In2WO4 (space group P-3m1, no. 164) was studied in r²SCAN+U, where its calculated least direct gap equals 2.75 eV, its calculated band gap with spin-orbit coupling equals 2.27 eV and its calculated least direct gap with spin-orbit coupling equals 2.72 eV.
Cu2Al3 (space group P-3m1, no. 164) was studied in r²SCAN, where its bulk modulus equals 118 GPa.
V7Ge (space group Pm-3, no. 200) was studied in r²SCAN, where its wavelength (dip in reflectance) equals 460 nm and its reflectance (dip in reflectance) equals 55 %.
KTl2YCl6 (space group P21/c, no. 14) was studied in r²SCAN+rVV10, where its formation energy equals -2.1 eV/atom.